We ran ωB97M-V//ωB97X-D3(BJ) on the gas-phase EI fragmentation pathway Pt(C2H4)(CO)2 + e⁻ → [Pt(CO)2]⁺ + C2H4 + 2e⁻ (remark: not checked against measurements; far from the other functionals) and found that its thermochemical onset at 0 K is 9.84 eV. We ran B2GP-PLYP-D3(BJ)//ωB97X-D3(BJ) on the dipolar dissociation (DD) channel e⁻ + TeOF → O⁻ + [TeF]⁺ + e⁻ (gas phase) (remark: not checked against measurements) and found that its thermochemical onset at 0 K is 11.59 eV. When the dipolar dissociation (DD) channel e⁻ + SiH2F → F⁻ + [SiH2]⁺ + e⁻ (gas phase) is calculated with B2GP-PLYP-D3(BJ)//ωB97X-D3(BJ) (remark: not checked against measurements), the thermochemical onset at 0 K is 10.98 eV. When the gas-phase dissociative electron attachment e⁻ + SnMe3(SMe) → SnMe2(SMe)⁻ + CH3 is calculated with PBE0-D3(BJ)//ωB97X-D3(BJ) (remark: not checked against measurements), the thermochemical onset at 0 K is 0.86 eV. We ran B2GP-PLYP-D3(BJ)//ωB97X-D3(BJ) on the gas-phase dissociative ionization e⁻ + SiMe(NMe2)2 → Si(NMe2)2 + CH3⁺ + 2 e⁻ (remark: not checked against measurements) and found that its thermochemical onset at 0 K is 11.48 eV. When the gas-phase dissociative ionization e⁻ + Ga(SiH3)3 → Ga(SiH3)2 + SiH3⁺ + 2 e⁻ is calculated with r2SCAN-D4//ωB97X-D3(BJ) (remark: not checked against measurements), the thermochemical onset at 0 K is 11.00 eV. When the gas-phase dissociative electron attachment e⁻ + GaMe3(PH3) → GaMe2(PH3)⁻ + CH3 is calculated with PBE0-D3(BJ)//ωB97X-D3(BJ) (remark: not checked against measurements), the thermochemical onset at 0 K is 2.40 eV. We ran PBE0-D3(BJ)//ωB97X-D3(BJ) on the dipolar dissociation (DD) channel e⁻ + MoClBr → Br⁻ + [MoCl]⁺ + e⁻ (gas phase) (remark: not checked against measurements) and found that its thermochemical onset at 0 K is 8.19 eV. We ran ωB97M-V//ωB97X-D3(BJ) on the gas-phase dissociative ionization e⁻ + B(SiH3)3 → B(SiH3)2 + SiH3⁺ + 2 e⁻ (remark: not checked against measurements) and found that its thermochemical onset at 0 K is 11.49 eV. When the fragmentation of gaseous CF2CFCF2 into C2F3 and CF2⁻ upon electron capture (parent molecule: pentafluoroallyl radical) is calculated with B2GP-PLYP-D3(BJ)//ωB97X-D3(BJ) (remark: not checked against measurements), the thermochemical onset at 0 K is 3.05 eV. We ran PBE0-D3(BJ)//ωB97X-D3(BJ) on the gas-phase dissociative electron attachment e⁻ + Zn(SMe) → Zn + SMe⁻ (remark: not checked against measurements) and found that its thermochemical onset at 0 K is -0.68 eV. When the gas-phase dissociative ionization e⁻ + MoCp(allyl) → Mo(allyl)⁺ + Cp + 2 e⁻ is calculated with ωB97M-V//ωB97X-D3(BJ) (remark: not checked against measurements; a ground state's spin is unsure), the thermochemical onset at 0 K is 10.29 eV. We ran PBE0-D3(BJ)//ωB97X-D3(BJ) on the fragmentation of gaseous SnH2(CF3) into SnH2 and CF3⁻ upon electron capture (remark: not checked against measurements) and found that its thermochemical onset at 0 K is 0.12 eV. When the gas-phase dissociative ionization e⁻ + TeO2Cl2 → TeOCl2⁺ + O + 2 e⁻ is calculated with PBE0-D3(BJ)//ωB97X-D3(BJ) (remark: not checked against measurements), the thermochemical onset at 0 K is 12.07 eV. We ran PBE0-D3(BJ)//ωB97X-D3(BJ) on the gas-phase ion-pair formation e⁻ + AlCl(OMe) → Al(OMe)⁺ + Cl⁻ + e⁻ (remark: not checked against measurements) and found that its thermochemical onset at 0 K is 8.22 eV. When the gas-phase ion-pair formation e⁻ + Se(NH2)(NEtMe) → Se(NEtMe)⁺ + NH2⁻ + e⁻ is calculated with B2GP-PLYP-D3(BJ)//ωB97X-D3(BJ) (remark: not checked against measurements), the thermochemical onset at 0 K is 8.99 eV. We ran r2SCAN-D4//ωB97X-D3(BJ) on dissociative electron attachment to gas-phase SbH2(SH) yielding H⁻ and SbH(SH) (remark: not checked against measurements) and found that its thermochemical onset at 0 K is 1.89 eV. We ran ωB97M-V//ωB97X-D3(BJ) on the gas-phase dissociative electron attachment e⁻ + BMe2(OH) → BMe(OH)⁻ + CH3 (remark: not checked against measurements) and found that its thermochemical onset at 0 K is 4.28 eV. When the gas-phase dissociative ionization e⁻ + Ru(cod)(CO)3 → Ru(cod)(CO)2⁺ + CO + 2 e⁻ (cod: 1,5-cyclooctadiene) is calculated with PBE0-D3(BJ)//ωB97X-D3(BJ) (remark: not checked against measurements), the thermochemical onset at 0 K is 7.87 eV. When SbCl2⁺ formation from gas-phase SbFCl2 (e⁻ + SbFCl2 → SbCl2⁺ + F + 2e⁻) is calculated with ωB97M-V//ωB97X-D3(BJ) (remark: not checked against measurements), the thermochemical onset at 0 K is 12.93 eV. We ran PBE0-D3(BJ)//ωB97X-D3(BJ) on the process RuO3F2(g) + e⁻ → RuO2F2(g) + O⁺(g) + 2e⁻ (remark: not checked against measurements; the double hybrid and the other functionals disagree) and found that its thermochemical onset at 0 K is 15.67 eV. When Cl⁻ formation from gas-phase BCl by electron attachment with loss of atomic B is calculated with CCSD(T)//ωB97X-D3(BJ) (remark: not checked against measurements), the thermochemical onset at 0 K is 1.68 eV. When electron-impact ion-pair formation from gas-phase RuF3(OH) yielding RuF3⁺ and OH⁻ is calculated with r2SCAN-D4//ωB97X-D3(BJ) (remark: not checked against measurements; a ground state's spin is unsure), the thermochemical onset at 0 K is 11.85 eV. When the gas-phase dissociative electron attachment e⁻ + SnMe3F → SnMe3⁻ + F is calculated with r2SCAN-D4//ωB97X-D3(BJ) (remark: not checked against measurements), the thermochemical onset at 0 K is 3.77 eV.